* bare Co(0001), surface Co atom (bonded to 9 Co, and to C and O of the adsorbate; level with the adsorbate-free surface's top heavy atom; one of 3 alike) beside the adsorbed product of the step CCTBA → CO* + C11H10Co2O5* (CCTBA dissociates at its Co-C bond), coverage 1.19 per nm²: r2SCAN+rVV10 (remark: the product may have lower forms) shortest bond length Co-Co 2.39 Å, longest bond length Co-Co 2.54 Å, bond length Co-C (to the adsorbate) 2.15 Å, bond length Co-O (to the adsorbate) 2.20 Å